First-principles data

Formula & Symmetry & Case & Functional & Remark & Result \\
\hline
surface step Ru(CH$_{3}$)* + H* → Ru* + CH$_{4}$* on the Ru(0001) surface & - & - & r2SCAN+rVV10//rev-vdW-DF2 & this method puts whole depositions too far uphill & reaction energy (each species adsorbed separately) 0.54 eV \\
F at the Σ11 (113)[1-10] symmetric tilt grain boundary in fcc Ir & - & substituting for Ir, 2.72 solute atoms per nm² & PBEsol + Landauer transport & the same calculation in r2SCAN missed its lab check on pure metals' clean boundaries & specific resistance added to the clean boundary's 0.183 fΩ m²; specific resistance 0.464 fΩ m²; mean electron reflection probability 48.7 %; Landauer conductance per area 1.050 ×10¹⁵ S/m² \\
wurtzite GaN with Y on 8.33% of the cation sites & - & (0001) film at +2% biaxial strain, one quasi-random Ga44Y4N48 cell & r2SCAN+rVV10 & the same calculation in HSE06 missed its lab check & calculated band gap (counting any defect levels) 2.1 eV \\
diffusion of the N vacancy along the (11-21) twin boundary in WC-type TaN & - & - & RPBE & not checked against measurements & migration barrier (along [1-100]) 2.91 eV; migration barrier (along [11-2-6]) 3.16 eV; migration barrier in the easiest direction minus the bulk's -0.86 eV; migration barrier in the easiest direction minus the bulk's, plus the segregation energy -2.24 eV \\
surface species Al(C$_{2}$H$_{5}$)(pentane-2,4-dionato) on aluminum/rhodium-terminated RhAl(110) & - & acac: acetylacetonate & rev-vdW-DF2 & - & net Bader charge on the adsorbate -0.51 e; work function change on adsorption (one adsorbate per 1.77 nm²) -0.47 eV; highest harmonic wavenumber of the adsorbate 3035 cm-1 \\
tetragonal Zr$_{2}$Ni$_{2}$Sn & P4$_{2}$/mnm, no. 136 & crystal structure from r2SCAN & LAK & - & mean Fermi velocity 2.89 ×10⁵ m/s \\
cubic Si & Fd$\bar{3}$m, no. 227 & under [111] uniaxial compressive stress & DFT (r2SCAN) & - & true compressive stress (at 12% compressive strain) 23.0 GPa; true compressive stress (at 14% compressive strain) 26.0 GPa; true compressive stress (at 16% compressive strain) 28.7 GPa; true compressive stress (at 18% compressive strain) 30.8 GPa; true compressive stress (at 19.4% compressive strain) 31.3 GPa; true compressive stress (at 20% compressive strain) 31.3 GPa \\
TiCl$_{4}$ adsorbed on OH-terminated amorphous InGaZnO$_{4}$ (6.9 OH nm⁻²) & - & coverage 0.86 × 10¹⁴ cm⁻², molecular state & RPBE-D3//r2SCAN+rVV10 & not checked against measurements; one small patch, and a learned potential made the glass; the surface is metastable, as it has a lower form; a bond of the surface opens & adsorption energy (negative if bound) -1.94 eV \\
(101) surface of α-cristobalite SiO$_{2}$ with a single-silanol density of 4.9 nm⁻² & - & etch step (*O)3SiCl + HF(g) → (*O)3SiF + HCl(g) (HF replacing Cl), computational cell spanning 1.63 nm² in the surface plane & rev-vdW-DF2//r2SCAN+rVV10 & not checked against measurements & adsorption energy before reaction (negative if bound) -0.65 eV; reaction energy (from the separated reactants to the separated products) -0.46 eV; reaction energy (from the separated reactants to the adsorbed products, before desorption) -0.77 eV; desorption energy of the gaseous product 0.31 eV \\
Mo(110), with half a layer of O in threefold hollows (2×1) & - & C atom (bonded to H and 2 C) of intact adsorbed hexafluoroacetylacetone (enol), coverage 0.89 per nm² & r2SCAN on r2SCAN+rVV10 geometries & at best metastable, as a reacted form is lower & Bader charge of C (ground state) 0.13 e; Bader charge of C (with the core hole, counting its charge) -1.22 e; adsorbate's gain of Bader electrons with the core hole (which overstates the charge transfer) 0.68 \\
freestanding (111)-oriented HfO$_{2}$ thin film 5 cation layers thick, cut from the ferroelectric orthorhombic Pca2_1 phase & - & P$_{s}$ along c, 2 × (OH⁻ on the + face, H⁺ on the − face) adsorbed per cell of area 45 Å² & r2SCAN on r2SCAN+rVV10 geometries & not checked against measurements; sensitive to the arrangement of H & vacuum level at the polarization's positive face minus that at its negative face 0.07 eV \\
amorphous TiO2 with 4.1 OH per nm² & - & tetrakis(dimethylamido)hafnium adsorbed on a full inhibitor layer of trimethoxy(propyl)silane (bound by Si(nPr)(OMe)3 + H* → SiC5H13O2* + CH4O; 2.0 per nm²), 1.46 nm² cell & HSE06-D3(BJ)//r2SCAN+rVV10 & not checked against measurements; one patch of a glass that a learned potential made & molecular adsorption energy (negative if bound) -0.96 eV \\
fcc Al with a Σ19 (116)[1$\bar{1}$0] symmetric tilt grain boundary & - & - & DFT (r2SCAN) & not checked against measurements; a lower structure may exist; the cut leaves faces that lie above the crystal's plain ones & work of separation 1.74 J/m² \\
gaseous HfCl3 & - & name: hafnium trichloride & ωB97X-D3(BJ) & - & Hf-Cl distance (center to ligand) 2.326 Å; Cl-Hf-Cl angle 120 degrees \\
amorphous Si3N4 with 4.3 NH2 and 4.3 NH per nm² & - & reaction N-H* + Ru(tmm)(CO)3 → N-Ru(CO)3(tmm·H)* (Ru(tmm)(CO)3 = tricarbonyl(trimethylenemethane)ruthenium) at a full inhibitor layer of trichloro(propyl)silane (bound by Si(nPr)Cl3 + H* → SiC3H7Cl2* + HCl; 2.6 per nm²), less one molecule per cell,, 1.16 nm² cell, gas at 10 Pa & transition-state theory on rev-vdW-DF2//r2SCAN+rVV10 & not checked against measurements; from a constrained structure, not a true saddle; its edge-sharing tetrahedra may be unusually reactive; one patch of a glass that a learned potential made; the product can fall back, so it assumes a further step that takes 1 s; the slab has a lower form; the true top may be higher; with estimated vibrations & log10 of the net rate per site in s⁻¹, ignoring competing reactions (150 °C) -25.0; log10 of the net rate per site in s⁻¹, ignoring competing reactions (250 °C) -22.9; log10 of the net rate per site in s⁻¹, ignoring competing reactions (350 °C) -21.3 \\
bare TiN(100) & - & HfCl4 adsorbed on a full inhibitor layer of butanethiol (bound by BuSH → C4H9S* + ½ H2; 5.6 per nm²), 1.78 nm² cell, gas at 10 Pa & transition-state theory on r2SCAN+rVV10 & not checked against measurements; the reference layer relaxed to a lower form; with estimated vibrations & log10 of the equilibrium fractional coverage by the intact molecule, ignoring reactions (250 °C) -10.3 \\